Calculated properties

| Compound | Symmetry | Case | Theory | Density of states within about 0.2 eV of the Fermi level [states/eV per atom] |
|---|---|---|---|---|
| (11-20)-oriented hexagonal SrCuAs surface | P-6m2 | t_film = 6.2 Å | LDA | 0.160 |